Computed values

Formula	Space group	Method	Electronic DOS in a window of about ±0.2 eV centered on the Fermi energy [states/eV per atom]	Voigt–Reuss–Hill shear modulus [GPa]	Hill-averaged Young's modulus [GPa]	Single-crystal elastic constant C11 [GPa]	Single-crystal elastic constant C12 [GPa]	Single-crystal elastic constant C13 [GPa]
Ga2Al2N3P	P3m1	DFT-PBEsol	0.090	76.54	195.9	255.8	92.90	88.24
Ir2RuSi2	P-3m1, trigonal	DFT-PBEsol	0.546	108.7	285.5	418.7	184.0	197.6